When the etch step H(g) → H (on its neighbour Ge), with the surface's Si-Ge parted (the first reaction of H• near the Si-Ge back bond of (*Ge)2(*SiH)SiH; Ge in place of two of the site's Si neighbours) on Si(100)(2×1)-H, one H atop each dimer atom (lateral cell area of 1.18 nm²) is calculated with r2SCAN+rVV10, the zero-point contribution to the reaction energy, referenced to the separated reactants and taken to the product is 0.18 eV.
We ran r2SCAN+rVV10 on the reaction SiHCl3(g) → SiCl3* + H* (dissociative adsorption; SiCl3 goes to the Ge atom and H to the Si atom) at neighbouring atoms of two dimers in one row (bare Si and bare Ge) on clean silicon (001) surface with a 2×1 reconstruction (2.36 nm² slab cell) (remark: the path was followed in a higher electronic state) and found that its ΔE_ZPE of the product state, referenced to the separated reactants is 0.01 eV.